Simulation summary

PBEsol on HSE06 geometries gives S incorporated on the O sublattice (SO) in beta-gallium oxide (charge +1, spin 1/2, on the O site with 3 Ga at a mean 1.91 Å, about C1 symmetry, nucleus: Ga with 6 O at 1.92 to 2.06 Å, 3.25 Å from the atom with the most spin) (remark: this charge is never the stable one; the isotropic part lacks core polarization) an isotropic ⁶⁹Ga hyperfine coupling a of -23.6 MHz and an axial ⁶⁹Ga hyperfine coupling b (A∥ = a + 2b) of -0.26 MHz.
HSE gives the F–F complex (FN–FN) in gallium nitride (GaN) (charge +1, spin 1/2, about C1 symmetry, nucleus: Ga with 4 N at 1.94 to 1.95 Å, 3.2 Å from the atom with the most spin) (remark: this charge is never the stable one; the isotropic part lacks core polarization) an isotropic ⁶⁹Ga hyperfine coupling a of 62.5 MHz and an axial ⁶⁹Ga hyperfine coupling b (A∥ = a + 2b) of 4.47 MHz.